DFT results

monoclinic arsenic selenide (C2/m, monoclinic), Sn on the Se site, Wyckoff letter i, multiplicity 4, bonded to 3 As, mean bond length 2.64 Å by DD-RSH-CAM (remark: a further charge may be stable; a charge may not be stable; this method missed its lab check) → maximum stable charge state 0.00 e, minimum stable charge state -2 e
Sr-doped polar orthorhombic HfO2 (Pca2₁) with Sr on 3.12% of cation sites and charge-compensating vacancies on 1.56% of O sites, ε_xx = ε_yy = -1% referred to the polar phase's (111) plane, this phase's own lowest-energy orientation, one SQS realization, Hf31SrO63 by LDA (remark: not checked against measurements) → pseudocubic lattice parameter, shortest axis 4.965 Å, b_pc (a_pc ≤ b_pc ≤ c_pc) 5.002 Å, length of the longest pseudocubic cell edge 5.171 Å
Mo/N-terminated β-Mo2N(001) with adsorbed MoF4 by optB88-vdW//rev-vdW-DF2 (remark: the same calculation in rev-vdW-DF2 missed its lab check on binding energies) → ΔG of adsorption at 200 °C and a pressure of 10 Pa, harmonic adsorbate model -3.77 eV, ΔG of adsorption at 300 °C and a pressure of 10 Pa, harmonic adsorbate model -3.45 eV, ΔG of adsorption at 400 °C and a pressure of 10 Pa, harmonic adsorbate model -3.12 eV
a-InGaZnO4 (low density, 4.75 g/cc), Ga atom (bonded to 4 O at 1.80 to 1.89 Å) (the higher in coupling of 2 such), pristine structure from quench run 8 by r2SCAN with semicore states (remark: such values missed their lab check; a learned potential made the glass) → ⁷¹Ga quadrupole coupling constant (C_Q) 22.4 MHz
orthorhombic LuIrGe (Pnma, orthorhombic), structure optimized with r2SCAN, axes chosen so that c > a > b by HSE06 + Boltzmann transport with a constant mean free path (remark: not checked against measurements) → transverse Lorentz-force magnetoresistance Δρ/ρ (mean over three axes, B × MFP = 100 T nm) 1.3 %, transverse Lorentz-force magnetoresistance Δρ/ρ (mean over three axes, B × MFP = 1000 T nm) 54 %, longitudinal orbital MR (three-axis average, field × mean free path = 100 T nm) 0.40 %, longitudinal orbital MR (three-axis average, field × mean free path = 1000 T nm) 9.8 %
wurtzite Zn0.67Mg0.33O with Sc on 4.17% of the cation sites and compensating vacancies on 2.08% of the cation sites, stress-free, one quasi-random Zn29Mg16Sc2O48 cell by HSE06 (remark: not checked against measurements) → piezoelectrically stiffened longitudinal sound velocity along the c axis 6.34 km/s
reaction Mo(C6H6)2* → Mo(cyclo[CCHCHCHCHCH])(C6H6)* + H* on Mo(111) by harmonic transition-state theory on r2SCAN+rVV10//rev-vdW-DF2 (remark: the same calculation in rev-vdW-DF2 missed its lab check on barriers) → log10 of the forward rate constant in s⁻¹ at 200 °C 8.2, log10 of the forward rate constant in s⁻¹ at 300 °C 9.1, log10 of the forward rate constant in s⁻¹ at 400 °C 9.8, common logarithm of the rate constant of the back reaction in s⁻¹ per site, at 300 °C and unit coverages -29.0, log₁₀ of the surface reaction probability per collision from the gas phase at 300 °C 0.0
unimolecular decomposition of NbOCl3(g) to NbCl3(g) and O(g) by ωB97M-V//ωB97X-D3(BJ) (remark: not checked against measurements; unsure, as CCSD(T) disagrees) → D_0 7.30 eV
pašavaite (Pd3Pb2Te2), after r2SCAN structural relaxation, unit cell with a < c < b by PBEsol → ballistic conductance per unit area across the (111) plane 0.226 ×10¹⁵ S/m²
N on O's site in amorphous In-Ga oxide (In:Ga = 1:1), at an O site originally bonded to Ga at 1.88 Å, Ga at 1.90 Å, In at 2.18 Å, Fermi level at the conduction band minimum, against ½N2 and ½O2 by HISS (remark: a learned potential made the glass; not checked against measurements, and a related check on crystals missed; a single hole may be bound too weakly; one site in one model; may include the glass's own relaxation) → E^f (q = 0) 4.66 eV
unimolecular decomposition of AlH2Br(g) to AlH2(g) and Br(g) by ωB97M-V//ωB97X-D3(BJ) (remark: not checked against measurements) → D_0 4.43 eV
single cobalt adatom on suspended monolayer HfS2 (1T polytype) without defects by RPBE on r2SCAN+rVV10 geometries (remark: not checked against measurements) → permeation barrier across the sheet, referenced to the landing site 2.31 eV
hydroxylated α-cristobalite SiO2(101) with 4.9 single silanols per nm², reaction O-GaMe2* + NH3 → O-GaMe(NH2)* + CH4 (co-reactant's ligand exchange; following O-H* + GaMe3 → O-GaMe2* + CH4; the grafted Ga is bonded to one O and one OH of the surface), 1.63 nm² slab cell by r2SCAN+rVV10 (remark: this method missed its lab check on barriers) → activation energy from the adsorbed state 1.27 eV, ΔE_TS with reactants at infinite separation as reference 0.25 eV, reverse activation barrier measured from the adsorbed final state 0.75 eV
T-phase (P42/nmc) ZrO2 (112) film with 8 layers of metal ions and vacuum on both sides, reference cell for hkl: 3.6 × 3.6 × 5.2 Å, adsorbate loading per face: 5 H2O per 37 Å² by one-shot HSE06 on r2SCAN+rVV10 orbitals and geometries (remark: not checked against measurements; it may have no barrier to the lower form; some molecules are loosely bound and turn easily; sensitive to the arrangement of H; only metastable; the k-mesh can miss a band edge) → electron affinity (EA) based on the bulk conduction band edge, averaged over the top and bottom surfaces 0.94 eV
a-Ga-Zn-O (cation ratio Ga:Zn = 1:1), O atom (bonded to 2 Ga and 1 Zn; 2.32 Å from the defect) at an O vacancy (charge +2; the missing O was bonded to 2 Ga and 1 Zn; nearest metals Ga at 1.9 Å, Ga at 2.0 Å, Zn at 2.2 Å, Zn at 3.1 Å and Ga at 3.2 Å) by HSE06 on r2SCAN geometries (remark: such values missed their lab check; a learned potential made the glass; the sign means little, as η is near 1) → ¹⁷O C_Q 5.43 MHz
near-interfacial V_O in an amorphous HfO2/Al2O3 bilayer, both layers amorphous, z = 1.0 Å into a-Al2O3 (z = 0 at interface 2), bonding neighbors: 2 Al, 1 Hf by TASK (remark: one site in one model; shallow levels aren't counted; a lower structure may be missing) → stable charge state at the VBM of amorphous HfO2 2 e, stable charge state at the CBM of amorphous HfO2 0.00 e
Si dangling bond (backed by three O) near the interface of SiO2 on Si(001) under 1.5% biaxial tension, 3.6 Å into the amorphous SiO2 from interface 2, total charge 0, reaction: Si• + H2 → Si-H + H by r2SCAN + harmonic transition-state theory (remark: one path at one site in one model; only H's modes are counted; no tunnelling; the same calculation in HSE06 missed its lab check) → KIE (k_H/k_D) of the forward reaction at 125 °C 5.1, KIE (k_H/k_D) of the forward reaction at 400 °C 3.0, reverse-rate isotope ratio, H over D, at T = 125 °C 2.3, reverse-rate isotope ratio, H over D, at T = 400 °C 1.8
cubic IrAl (Pm-3m, cubic), interstitial N (N_i) diffusion, at the top of the highest barrier on the 3D diffusion pathway, 2 Al and 3 Ir neighboring N by r2SCAN (remark: the real crystal is probably full of vacancies, unlike this ideal one) → net Bader charge of nitrogen -1.66 e, Bader atomic volume of nitrogen 9.9 Å^3
aqueous conversion of [VO2(C4H6O6)(H2O)3]⁺ (distorted octahedral, singlet, ligand bound by 1 carboxyl O, protonated at alcohol O ×2 and carboxyl O ×2) to [VO(C4H5O6)(OH)(H2O)2]⁺ (octahedral, singlet, ligand bound by 1 alcohol O and 1 carboxyl O, protonated at alcohol O and carboxyl O ×2), balanced by liquid water; ligand, in any protonation state: L-tartrate by r2SCAN-D4/SMD//B3LYP-D4 with no outer waters (remark: not checked against measurements) → standard Gibbs energy change (ΔG°, 25 °C) -26.0 kJ/mol
hydrolysis of the Ge-H bond of Ge(SiH3)3-H (SiGe cluster model) in water, +3 explicit H2O, pure H2O, direct, no adduct by ωB97M-V/SMD//B3LYP-D4 (remark: this method missed its lab check) → electronic energy of the reactant complex relative to the isolated reactants -20.1 kJ/mol, electronic energy of the transition state relative to the separated reactants (Ge-O forms, Ge-H breaks and H transfer) 163.3 kJ/mol, E_elec(PC) rel. to isolated reactants 10.9 kJ/mol
cubic nickel disilicide (Fm-3m, cubic), brittle cleavage parallel to the (110) crystallographic plane, CaF2 prototype, layer spacing at the cut 1.90 Å, each side ending in a mixed Ni/Si plane by r2SCAN → tensile stress across the cleavage plane when rigidly opened by 1.4 Å 7.10 GPa, tensile stress across the cleavage plane when rigidly opened by 1.9 Å 3.68 GPa, tensile stress across the cleavage plane when rigidly opened by 2.6 Å 1.71 GPa, tensile stress across the cleavage plane when rigidly opened by 3.6 Å 0.51 GPa
amorphous In-Ga-Zn oxide (In:Ga:Zn = 3:1:1), In atom (bonded to 5 O; to 6 O without the defect; 2.66 Å from the defect) (the lower in shift of 2 such) at an O vacancy (charge +2; the missing O was bonded to 4 In; nearest metals In at 2.4 Å, Ga at 2.4 Å, In at 2.6 Å, In at 2.7 Å and In at 2.7 Å) by r2SCAN (remark: not checked against measurements; a learned potential made the glass; the structure isn't a minimum in HSE06; without the cell's charged background, about 0.2 eV higher per unit of positive charge; with the core hole its sign may differ) → In 1s binding energy shift in the initial-state approximation, relative to the In mean in the pristine film -0.04 eV, initial-state chemical shift of the In 1s XPS binding energy from the same atom's defect-free value 0.12 eV
gaseous PdF4⁻, doublet, anion of: palladium tetrafluoride by ωB97X-D3(BJ) → zero-point vibrational energy (ZPVE) 0.207 eV, lowest harmonic wavenumber ν̃_min 61 1/cm, highest harmonic frequency 648 1/cm
gas-phase dissociative ionization e⁻ + CrMe → Cr⁺ + CH3 + 2 e⁻ by PBE0-D3(BJ)//ωB97X-D3(BJ) (remark: not checked against measurements) → thermochemical threshold at 0 K 8.93 eV